{"compound": "trigonal ordered Ga₀.₆₂₅Al₀.₃₇₅N", "space_group": "P3m1", "method": "PBEsol", "unit-cell edge length a [Å]": 3.155, "unit-cell parameter c [Å]": 20.46, "volumetric mass density [g/cm^3]": 5.098, "⟨dNN⟩ [Å]": 1.917, "minimum first-shell distance around Al [Å]": 1.897, "maximum first-shell bond length around aluminum [Å]": 1.913}
{"compound": "hexagonal GeTiW", "space_group": "P6̄2m", "method": "AM05", "remark": "doubtful: it includes the strain energy of another functional's geometry", "heat of formation [eV per atom]": -0.28}
{"compound": "rhombohedral AgIn", "space_group": "R3̄m", "method": "MACE-MPA-0 (machine-learned potential)", "ΔE relative to P4mm [meV/atom]": 5.22}
{"compound": "wurtzite GaSb", "method": "PET-OMat-S (machine-learned potential)", "lowest optical-branch frequency at the BZ center (negative for an imaginary mode) [1/cm]": 39.82}